Simulation summary

Q: What does HSE06 (relaxed in HSE06) give for one N atom replacing one O atom in amorphous In-Ga-Zn oxide (In:Ga:Zn atomic ratio 10:1:1) (in place of an O atom that was bonded to four In atoms at 2.09, 2.15, 2.26 and 2.42 Å) (remark: a learned potential made the glass; not checked against measurements, and a related check on crystals missed; one site in one model)?
A: The reaction energy for filling the oxygen vacancy with ½N$_2$ (charge state 0 → -1, Fermi level at the CBM, negative if favorable) is 0.92 eV and the reaction energy for filling the oxygen vacancy with ½N$_2$ (charge state +2 → -1, Fermi level at the CBM, negative if favorable) is 1.04 eV.

Task: estimate the HISS result for nitrogen incorporated in place of oxygen in the amorphous In$_2$O$_3$ network (in place of an O atom that was bonded to four In atoms at 2.15, 2.17, 2.20 and 2.33 Å) (remark: a learned potential made the glass; not checked against measurements, and a related check on crystals missed; one site in one model).
Answer: reaction energy for filling the oxygen vacancy with ½N$_2$ (charge state 0 → -1, Fermi level at the CBM, negative if favorable) 0.49 eV and reaction energy for filling the oxygen vacancy with ½N$_2$ (charge state +2 → -1, Fermi level at the CBM, negative if favorable) 0.31 eV

Q: What does DD-PBE0 give for F on O's site in amorphous InGaZnO4 (at an O site originally bonded to Zn at 1.91 Å, In at 2.16 Å, In at 2.16 Å, In at 2.29 Å) (remark: a learned potential made the glass; not checked against measurements; one site in one model)?
A: The reaction energy for filling the oxygen vacancy with ½F$_2$ (charge state 0 → +1, Fermi level at the CBM, negative if favorable) is -4.06 eV and the reaction energy for filling the oxygen vacancy with ½F$_2$ (charge state +2 → +1, Fermi level at the CBM, negative if favorable) is -5.79 eV.

Q: What does hybrid DFT (HSE06) give for F on O's site in amorphous In-Ga oxide (In:Ga = 1:2) (mean over 3 sites with 3 Ga around the replaced O) (remark: a learned potential made the glass; not checked against measurements)?
A: The reaction energy for filling the oxygen vacancy with ½F$_2$ (charge state 0 → +1, Fermi level at the CBM, negative if favorable) is -4.55 eV and the reaction energy for filling the oxygen vacancy with ½F$_2$ (charge state +2 → +1, Fermi level at the CBM, negative if favorable) is -4.39 eV.